First-principles data

Q: What does SevenNet-l3i5 (machine-learned potential) give for Hf2VCr2N5 (space group R3m) (remark: without LO-TO splitting)?
A: The highest phonon wavenumber at q = 0 (without LO–TO splitting) is 681 1/cm.

Q: What does PBEsol give for CsScTe2 (space group Ama2)?
A: The Debye characteristic temperature from elastic data is 85.34 K.